{"compound": "ordered W0.5Mo0.5Te2", "space_group": "C2/m, no. 12", "method": "rev-vdW-DF2", "enthalpy of formation [eV atom⁻¹]": -0.16}
{"compound": "HfSi2N4", "space_group": "Cc, no. 9", "method": "DFT (PBE)", "enthalpy of formation [eV atom⁻¹]": -1.05}